{"compound": "Pt₃Bi₄Te₂", "space_group": "P31m", "method": "r2SCAN+rVV10", "mean Bader charge (Pt) [e]": -0.77, "mean Bader charge (Bi) [e]": 0.53, "mean Bader charge (Te) [e]": 0.09}
{"compound": "Hf₂Pd₂GaBi", "space_group": "I4̄2d", "method": "r²SCAN", "mean Bader charge (Hf) [e]": 1.71, "mean Bader charge (Pd) [e]": -1.45, "mean Bader charge (Ga) [e]": -0.11, "mean Bader charge (Bi) [e]": -0.41}
{"compound": "TbAl₄", "space_group": "Imma", "method": "r²SCAN", "mean Bader charge (Tb) [e]": 1.21, "mean Bader charge (Al) [e]": -0.30}
{"compound": "C₇H₆ClNS", "space_group": "P2₁/c", "method": "r2SCAN+rVV10", "mean Bader charge (C) [e]": 0.05, "mean Bader charge (H) [e]": 0.21, "mean Bader charge (N) [e]": -1.30, "mean Bader charge (S) [e]": -0.06, "mean Bader charge (Cl) [e]": -0.24}
{"compound": "La₂YSn₇", "space_group": "Cmmm", "method": "r²SCAN", "mean Bader charge (La) [e]": 1.39, "mean Bader charge (Y) [e]": 1.49, "mean Bader charge (Sn) [e]": -0.61}
{"compound": "Li₆Mn₂O₇", "space_group": "P1̄", "method": "r2SCAN+U", "mean Bader charge (Li) [e]": 0.89, "mean Bader charge (Mn) [e]": 1.98, "mean Bader charge (O) [e]": -1.33}
{"compound": "PbSn₅Br₁₂", "space_group": "C2/m", "method": "r2SCAN+rVV10", "mean Bader charge (Pb) [e]": 1.19, "mean Bader charge (Sn) [e]": 1.18, "mean Bader charge (Br) [e]": -0.59}
{"compound": "CaZnOS", "space_group": "Pca21", "method": "r²SCAN", "mean Bader charge (Ca) [e]": 1.54, "mean Bader charge (Zn) [e]": 1.20, "mean Bader charge (O) [e]": -1.32, "mean Bader charge (S) [e]": -1.41}